| Compound | Symmetry | Case | Functional | Remark | Result |
|---|---|---|---|---|---|
| Zr2In | C2/m | (001) surface, 13.8 Å film | HSE03 | doubtful: it includes the strain energy of another functional's geometry | surface energy 1.53 J/m^2 |
| Cd5HgS3Se3 | P3m1 | Li substituting for Hg, 1 in 4 | DFT (PBEsol) | doubtful: the moment doesn't fit the electron count, so bands are partly filled on this k-mesh | computed maximum gap around the Fermi energy 0.448 eV; computed HOMO-LUMO energy gap ΔEHL 0.000 eV |
| ordered AlP₀.₁₂₅As₀.₆₂₅Sb₀.₂₅ | Cm | neutral vacancy on the Sb sublattice (site 1 of 2), simulation box of 48 atoms | r²SCAN+D3(BJ) | - | computed HOMO-LUMO energy gap ΔEHL 0.141 eV |
| In₈Ag(1 0 0) surface | I4/mmm | 9.8 Å slab | HSE03 | - | computed energy band gap 0.00 eV |
| Cu₈Ni₄Y | C2/m | neutral H interstitial, simulation box of 26 atoms | DFT (r2SCAN) | - | average DOS within approximately ±0.4 eV of the Fermi level 0.546 states/eV per atom |
| Au₅PdCa₆ | Cmmm | - | DFT (PBEsol) | - | elastic Debye temperature θD 203.3 K |
| TaHfS₂Te₂ | P3m1 | - | r²SCAN+rVV10 | - | average DOS within approximately ±0.4 eV of the Fermi level 0.426 states/eV per atom |
| CoFeLaB₂ | I4̄m2 | neutral Co-on-B antisite, simulation box of 25 atoms | hybrid DFT (HSE06) | doubtful: the average over energy may be far from the value at the Fermi level itself, and can even change the other way | average DOS within approximately ±0.4 eV of the Fermi level 0.365 states/eV per atom |
| In₂Mg₃Ca₃ | P6̄2m | neutral Mg-on-In antisite, 24-atom simulation cell, with respect to the elemental phases | MS0 | doubtful: it includes the strain energy of another functional's geometry | formation energy E_f 0.95 eV |
| In3AlP2As2 | Amm2 | N substituting for As, 1 in 8 | PET-OMat-S (machine-learned potential) | - | ΔE_sub 0.79 eV |
| Ca3Ag2Al7 | R-3m | neutral Ca vacancy (16-fold site), 48-atom cell, from the pure elements | DFT (PBEsol) | - | formation energy E_f 2.52 eV |
| Na4TlI5 | Immm | (010) surface, 9.9 Å film | hybrid DFT (HSE06) | - | CBM depth below vacuum 2.10 eV |